Calculated properties

| crystal | symmetry | method | remark | E_form [eV per atom] |
|---|---|---|---|---|
| CrFe2Co2Ni7 | P-4m2 | MACE-MPA-0 (machine-learned potential) | - | -0.03 |
| Nb3VC2N2 | Cm | DFT-PBEsol | - | -0.76 |
| ZnHgS2 | R-3m | DFT-PBEsol | doubtful: it includes the strain energy of another functional's geometry | -0.27 |
| Mo2S3Te | P3m1 | optB88-vdW | doubtful: it includes the strain energy of another functional's geometry | -0.81 |